DFT results

diamond cubic Si (Fd-3m), Se on Si's site next to interstitial H, charge 0, C3v symmetry, local vibrational mode: the 2nd highest of 2, a bend or wag of H across its bond to Si, 2-fold degenerate by PBEsol at r²SCAN's lattice -> harmonic wavenumber for a supercell of 64 lattice sites with single-k-point sampling 764 cm⁻¹
Ge(100)-(2×1)-H phase with all dimers doubly occupied as H–Ge–Ge–H, band of the bend of GeH bonded to three Ge (4 modes per cell) at the reacting site before the step Ge-H* + HfCl4 → Ge-HfCl3* + HCl, 1.3 nm² cell by rev-vdW-DF2 -> intensity-weighted band center in the harmonic approximation 520 cm⁻¹
cubic diamond (C), (H_i–Si_C) defect complex, charge -1, C3v symmetry, local vibrational mode: the highest of 2, mainly a stretch of Si-H by HSE06 at r²SCAN's lattice -> harmonic vibrational frequency 2800 cm⁻¹
monoclinic ZrO2 (P21/c), Hf on Zr's site next to interstitial H, charge +1, C1 symmetry, local vibrational mode: the highest of 2, mainly a stretch of O-H by r²SCAN -> harmonic vibrational frequency 3511 cm⁻¹, harmonic vibrational frequency of the deuterated defect (H → D) 2552 cm⁻¹, harmonic frequency ω with an O atom 0.98 Å away from the defect's H labeled as ¹⁸O instead of ¹⁶O 3500 cm⁻¹
c-In2O3, N_i center, charge 0, C1 symmetry, local vibrational mode: the 2nd highest of 3, an asymmetric In-N-In stretch by HSE06 at r²SCAN's lattice (remark: its lab check passed, but had no case like this; may lie within the host's longitudinal optical band) -> harmonic vibrational frequency 651 cm⁻¹
alpha-quartz SiO2 (P3221), C on Si's site, charge +1, C1 symmetry, local vibrational mode: the 2nd highest of 2 by RPBE at r²SCAN's lattice (remark: its lab check passed, but had no case like this) -> harmonic vibrational frequency 1444 cm⁻¹
4H-SiC, (O_i–H_i) defect complex, 4H polytype, charge -1, Cs symmetry, local vibrational mode: the 4th highest of 4, an asymmetric C-O-Si stretch by r²SCAN (remark: the structure may be metastable in r2SCAN) -> harmonic vibrational frequency 1238 cm⁻¹, harmonic vibrational frequency with ¹⁸O substituted for ¹⁶O at the defect O atom 1195 cm⁻¹, wavenumber ν̃ in the harmonic approximation (C-13 rather than C-12 at a site 1.41 Å away from the defect's O) 1222 cm⁻¹
clean α-Al2O3(0001) surface, band of the antisymmetric Si-C stretch of CH3 bonded to Si (mixed with the rock of CH3 bonded to Si; one mode per cell) at the reacting site after the step SiMe3(NMe2) → SiMe3* + NMe2*, 1.4 nm² cell by GGA-PBEsol (remark: such values missed their lab check in r2SCAN+rVV10; the product may have lower forms) -> harmonic frequency 661 cm⁻¹
hydroxylated wurtzite ZnO(10-10), with 3.0 terminal OH, 3.0 bridging OH and 3.0 H2O per nm², band of the torsion of OH bonded to Zn (4 modes per cell), 1.3 nm² cell by r²SCAN+rVV10 (remark: such values missed their lab check in r2SCAN+rVV10) -> intensity-weighted band center in the harmonic approximation 455 cm⁻¹, harmonic frequency of the deuterated isotopologue (D replacing H) 344 cm⁻¹
a-HfO2 (6.7 F/nm²), band of the antisymmetric Hf-F stretch of F bonded to two Hf (mixed with the skeletal bend at Hf bonded to five F and O; one mode per cell), 1.2 nm² cell by GGA-PBEsol (remark: such values missed their lab check in r2SCAN+rVV10; one small patch, and a learned potential made the glass) -> harmonic frequency 377 cm⁻¹
zircon (ZrSiO4), (V_Zr–P_Si) defect complex, charge -3, C2v symmetry, local vibrational mode: the 2nd highest of 2 by PBEsol at r²SCAN's lattice (remark: its lab check passed, but had no case like this; may lie within the host's longitudinal optical band) -> harmonic vibrational frequency 1115 cm⁻¹
uncovered (0001) face of ruthenium, band of the rock of CH2 bonded to C and three Ru (one mode per cell) at the reacting site before the step Et* + H* → C2H6 (earlier: C2H6 dissociates at a bond to H), 1.0 nm² cell by rev-vdW-DF2 (remark: such values missed their lab check in r2SCAN+rVV10) -> harmonic frequency 598 cm⁻¹